Computed values

## CaHP in Pnma
DFT-PBEsol results
remark: doubtful
static dielectric constant: 15.1

## CsCl2 in I4/mmm, no. 139, -1% uniaxial strain parallel to [100]
DFT-PBEsol results
static dielectric constant: 9.2

## OsKCsO4 in I-4, no. 82
DFT-r2SCAN results
static dielectric constant: 4.7

## Pd4YLa3O10 in Pm, no. 6
DFT-r2SCAN results
static dielectric constant: 17.7

## BiLuO4 in C2/c, no. 15
DFT-PBEsol results
remark: doubtful
static dielectric constant: 24.5

## SnPb2Ba3S6 in C2, no. 5
DFT-PBEsol results
static dielectric constant: 62.2

## wurtzite-kesterite copper zinc silicon sulfide, ε_biax = -1.2% in the (100) plane
DFT-r2SCAN results
static dielectric constant: 8.7

## BiAgLi2Cl6 in R3, no. 146
DFT-PBEsol results
static dielectric constant: 13.0

## Sc2RbCl7 in Cmmm, no. 65, ε_biax = +1.5% in the (001) plane
DFT-PBEsol results
static dielectric constant: 16.3

## wolframite-type MgWO4 in P2/c, +0.8% biaxial strain in the (001) plane
DFT-r2SCAN results
static dielectric constant: 13.4
measured: unstrained MgWO4 (P2/c): static permittivity = 18 (298 K, eps11 component, 5-500 kHz)

## BaMgBiF in P4/nmm, +2% biaxial strain in the (001) plane
r2SCAN+D3(BJ) results
static dielectric constant: 15.8

## ZnCa2O2ClBr in I4mm, no. 107, fixed Sr2ZnO2ClBr cell
DFT-r2SCAN results
static dielectric constant: 21.2

## AlAsO4 (aluminium arsenate) in P2/c, no. 13
DFT-PBEsol results
static dielectric constant: 12.1

## Rb2Se in Fdd2
DFT-r2SCAN results
static dielectric constant: 7.1

## Sr3CaS4 in P4/mmm, no. 123, (100) plane strained biaxially by +3%, remaining dimensions unchanged
r2SCAN+D3(BJ)-ATM results
static dielectric constant: 12.9

## RhSrKH6 in F-43m, no. 216, ε_biax = +2% in the (110) plane
DFT-r2SCAN results
static dielectric constant: 8.2

## MgC2 (magnesium acetylide) in C2/m, no. 12
DFT-PBEsol results
static dielectric constant: 12.7

## CdScRbF6 in P312, no. 149
DFT-PBEsol results
static dielectric constant: 6.1

## Al2Sc2InYN6 in Cm, no. 8
DFT-PBEsol results
static dielectric constant: 42.5

## CaCu2Cl4 in P-42m, no. 111
r2SCAN+D3(BJ) results
static dielectric constant: 6.8

## BaCdOSe in P63mc, +0.75% biaxial strain in the (0001) plane
DFT (LDA) results
static dielectric constant: 11.6

## SnPb3O6 in R-3, no. 148, +2% uniaxial strain parallel to [11-20]
DFT-PBEsol results
static dielectric constant: 50.3

## rock-salt BaTe in Fm-3m
DFT-PBEsol results
static dielectric constant: 13.2

## Sr2P2O7 (strontium diphosphate) in C2/m, no. 12, sheared by +1.12% between the [001] and [010] axes
r2SCAN+D4 results
static dielectric constant: 8.2
measured: unstrained Sr2P2O7 (α, Pnma): static permittivity = 7.1 (ceramic, microwave frequency)

## Pt4Ti2HfAs4 in I-42m, no. 121
DFT-PBEsol results
remark: doubtful
static dielectric constant: 23.6

## Zn2CaSrTe2O10 in C2, no. 5
DFT-PBEsol results
static dielectric constant: 13.0

## MgCd4S4Se in R3m, no. 160, ε_biax = +1.6% in the (11-20) plane
DFT-PBEsol results
remark: doubtful
static dielectric constant: 9.7

## ScNbO4 in I41/a
DFT-r2SCAN results
static dielectric constant: 32.8

## ZnAlInO4 in Imma
DFT-PBEsol results
static dielectric constant: 11.2

## AgYSSe in Cmm2, no. 35, +0.75% uniaxial strain parallel to [010]
DFT-PBEsol results
remark: doubtful
static dielectric constant: 18.6

## CuBa4LiC2O10 in I-42m, no. 121
DFT-r2SCAN results
static dielectric constant: 18.3

## SnBeLi2S4 in I-4, no. 82
DFT-PBEsol results
static dielectric constant: 8.0